DFT results

Compound  Symmetry  Case  Method  Result
In2IrZn  P63/mmc  -  PBEsol  bulk modulus B_0 129 GPa
Ge2Ru3Sc3Si (10-10)  P-62m  6.0 Å thick film  HSE06  density of states N(E) averaged over approximately E_F ± 0.2 eV 0.484 states/eV per atom
SbY2  -  (001) surface slab, roughly 8 angstroms thick  LDA  calculated bandgap 0.00 eV
Mg4Zn3 (0001)  P63/m  6.9 Å thick film  r2SCAN  vacuum work function 3.90 eV